DFT-r2SCAN predicts that Ag2SrBaO4 (P4/mmm, #123) has a width of the clear window above the lowest plasmon of 0.00 eV, a width of the hyperbolic range of photon energy of 1.70 eV, a chroma C* of 30, a lightness L* of 57, a redness a* of 16 and a yellowness b* of 25.

DFT-r2SCAN gives Al6PtPd2 (P-3m1, #164) a width of the clear window above the lowest plasmon of 0.00 eV, a width of the hyperbolic range of photon energy of 0.00 eV, a chroma C* of 27, a lightness L* of 94, a redness a* of -8 and a yellowness b* of 25.

DFT-r2SCAN gives Ga8ON7 (P3m1) a width of the clear window above the lowest plasmon of 3.17 eV, a width of the hyperbolic range of photon energy of 0.40 eV, a chroma C* of 12, a lightness L* of 33, a redness a* of -3 and a yellowness b* of -11.

DFT-r2SCAN gives Sr4Ta3VO12 (Im-3m) a width of the clear window above the lowest plasmon of 0.22 eV, a width of the hyperbolic range of photon energy of 0.00 eV, a chroma C* of 44, a lightness L* of 41, a redness a* of 31 and a yellowness b* of 32.

DFT-r2SCAN gives Li5ZnSi2 (I-42d) a width of the clear window above the lowest plasmon of 0.55 eV, a width of the hyperbolic range of photon energy of 0.00 eV, a chroma C* of 21, a lightness L* of 60, a redness a* of -8 and a yellowness b* of -19.

DFT-r2SCAN gives YS2 (P4/nmm) a width of the clear window above the lowest plasmon of 0.00 eV, a width of the hyperbolic range of photon energy of 1.98 eV, a chroma C* of 45, a lightness L* of 72, a redness a* of 8 and a yellowness b* of 45.

DFT-r2SCAN gives SrLiS (P4/nmm, #129) a width of the clear window above the lowest plasmon of 0.43 eV, a width of the hyperbolic range of photon energy of 0.81 eV, a chroma C* of 4, a lightness L* of 46, a redness a* of -4 and a yellowness b* of 1.